{"formula": "O2 on bare C-type (bixbyite) Y2O3(111)", "case": "molecular adsorption, coverage 0.52 nm⁻²", "xc": "ωB97M-V//r²SCAN+rVV10", "remark": "not checked against measurements", "adsorption energy (negative if bound) [eV]": -0.12}
{"formula": "L12 TiRh3", "xc": "RPBE", "lattice constant a [angstrom]": 3.8737, "experimental value": "a = 3.821 Å (AuCu3 type)"}
{"formula": "F-loss channel forming TaHF⁻ in DEA to gaseous TaHF2", "xc": "ωB97M-V//ωB97X-D3(BJ)", "remark": "not checked against measurements; a ground state's spin is unsure", "thermochemical onset at 0 K [eV]": 5.76}
{"formula": "a-SiO2 (4.1 F/nm²)", "case": "etch step (*O)SiF3 + ClF3(g) → *OClF2 + SiF4(g) (ClF3 breaking the last Si-O back bond; once the site has reacted with 1 HF), initial coordination shell of the reacting Si: 3 F at 1.56, 1.57 and 1.57 Å plus 1 O at 1.61 Å, scissile bond 1.61 Å, supercell area 1.45 nm²", "xc": "rev-vdW-DF2//r²SCAN+rVV10", "remark": "not checked against measurements; a better way to the gas may need less; one patch of a glass that a learned potential made; one site of one small amorphous model; other bonds change too; the surface is metastable, as it has a lower form", "desorption energy E_des of the volatile product [eV]": 0.31}
{"formula": "dissociation of adsorbed SiFI into SiF* and I* on Si-terminated t-WSi2(112) (tetragonal)", "xc": "optB88-vdW//rev-vdW-DF2", "remark": "the same calculation in rev-vdW-DF2 missed its lab check; the saddle is mainly another motion than the bond's breaking", "transition-state energy relative to the adsorbed reactant [eV]": 0.08}
{"formula": "Co impurity at the hcp Ru (11-21)[1-100] symmetric tilt GB", "case": "replacing Ru, 2.39 solute atoms per nm²", "xc": "PBEsol + Landauer transport", "remark": "the same calculation in r2SCAN missed its lab check on pure metals' clean boundaries; what a magnetic solute adds depends strongly on the functional; the functionals differ on the solute's moment; may not be converged", "specific resistance, ↑ spin channel only [fΩ m²]": 0.894, "spin-down specific resistance [fΩ m²]": 0.825}
{"formula": "ZnTe", "sg": "F-43m", "case": "30° Shockley partial, Burgers vector 1/6⟨112⟩, line along ⟨110⟩, glide plane (111), lowest core structure found, dipole array with cores 21 Å apart", "xc": "r2SCAN", "remark": "not checked against measurements", "shortest Zn–Te bond at the Te dislocation core [angstrom]": 2.56, "largest Zn–Te bond distance at the Te core [angstrom]": 2.75}
{"formula": "amorphous InGaZnO_x (In/Ga/Zn molar ratio 1/2/1)", "case": "O atom (bonded to 3 Ga; 2.72 Å from the defect) at interstitial H (charge -1; as H on metal; nearest metals Ga at 1.6 Å, Ga at 2.4 Å, Ga at 2.7 Å, Ga at 2.8 Å and Zn at 3.4 Å)", "xc": "r2SCAN", "remark": "not checked against measurements; a learned potential made the glass; usually not the lowest form at this charge; without the cell's charged background, about 0.2 eV higher per unit of positive charge; with the core hole its sign may differ", "initial-state oxygen 1s core-electron binding energy minus its mean value in the film without defects [eV]": 0.60, "ΔEB(O 1s, initial state) with respect to the same site in the defect-free cell [eV]": -0.06}
{"formula": "an isolated pair of neutral Cr and Ge atoms", "case": "lowest electronic state found, positive if the Ge end is positive", "xc": "scalar-relativistic r²SCAN", "dipole moment at a separation of 0.25 Å [D]": 1.40, "dipole moment at a separation of 0.3 Å [D]": -1.14, "dipole moment at a separation of 0.35 Å [D]": -1.48, "dipole moment at a separation of 0.4 Å [D]": -2.94, "dipole moment at a separation of 0.45 Å [D]": -3.71, "dipole moment at a separation of 0.5 Å [D]": -4.25}
{"formula": "the reaction CH2C(CH2)N* → CH2CN* + CH2* on Ni-terminated δ-Ni2Si(100) (axes b < a < c)", "xc": "rev-vdW-DF2", "transition-state C–C bond length for the bond being broken [angstrom]": 2.06, "ν‡ (magnitude of the imaginary frequency, fixed slab) [1/cm]": 323, "net QTAIM charge on the adsorbate in the transition state [e]": -1.83, "ZPE(TS) − ZPE(reactant state) [eV]": -0.09}
{"formula": "amorphous InGaZnO_x (In/Ga/Zn molar ratio 1/3/6)", "case": "O atom (bonded to 2 Ga and 2 Zn; 2.83 Å from the defect) at interstitial H (charge -1; as H on metal; nearest metals Ga at 1.6 Å, Zn at 1.9 Å, Ga at 2.5 Å, Zn at 3.2 Å and Zn at 3.5 Å)", "xc": "HSE06 on r²SCAN geometries", "remark": "such values missed their lab check; a learned potential made the glass; usually not the lowest form at this charge; the sign means little, as η is near 1", "¹⁷O NMR quadrupolar coupling parameter C_Q [MHz]": 2.64}
{"formula": "scission of surface-bound MoO2(CH3)F into surface-bound MoO2F and CH3 on Mo(110)", "xc": "optB88-vdW//rev-vdW-DF2", "remark": "the same calculation in rev-vdW-DF2 missed its lab check", "transition-state energy relative to the adsorbed reactant [eV]": 0.24}
{"formula": "zinc-blende InAs", "sg": "F-43m", "case": "I on As's site", "xc": "HSE06 + a hydrogenic model with r²SCAN's band mass", "remark": "spin-orbit coupling matters here, and is left out; this method missed its lab check", "trap level Et − Ev (+2/+1) [eV]": 0.42, "trap depth Ec − Et (+2/+1) [eV]": 0.01, "trap level Et − Ev (+1/0) [eV]": 0.43, "trap depth Ec − Et (+1/0) [eV]": 0.00}
{"formula": "the gas-phase reaction cyclo[CH(CH2CH3)CH2CH2CH2CH2CH2] → cyclo[CH2CH2CH2CH2CH2CH] + C2H5", "xc": "r²SCAN+rVV10//PBE0-D3(BJ)", "ΔHr(T = 298 K) [kJ/mol]": 323.7}
{"formula": "the aqueous equilibrium [Co(H2PO4)(H2O)5]⁺ + H2PO4⁻ ⇌ [Co(H2PO4)2(H2O)4] + H2O", "case": "ligand, in any protonation state: phosphate", "xc": "r²SCAN-D4/SMD//B3LYP-D4 with 12 explicit outer waters", "remark": "the same calculation in ωB97M-V/SMD missed its lab check; the method's mean absolute error on like measurements is 1.9 log units", "binding constant expressed as log10 K at 25 °C": 0.9}
{"formula": "a-Si3N4 with an areal density of 4.3 per nm² for NH2 and 4.3 per nm² for NH", "case": "reaction N-H* + MoO2Br2 → N-MoO2Br* + HBr at a full inhibitor layer of acetylacetone (enol) (bound by Hacac + NH2* → C5H7O2* + NH3; 3.4 per nm²), less one molecule per cell,, 1.16 nm² surface unit cell, gas-phase pressure of 10 Pa", "xc": "transition-state theory on HSE06-D3(BJ)//r²SCAN+rVV10", "remark": "not checked against measurements; from a constrained structure, not a true saddle; its edge-sharing tetrahedra may be unusually reactive; one patch of a glass that a learned potential made; the products lie above the transition state; the slab has a lower form; with estimated vibrations", "Ea(from adsorbed state, 400 °C) in the Arrhenius rate law [eV]": 0.98, "log10 of the first-order rate constant for reaction of the adsorbed species, in s⁻¹, at 400 °C": 5.9, "log10 of the reactive sticking coefficient at 400 °C": -4.7}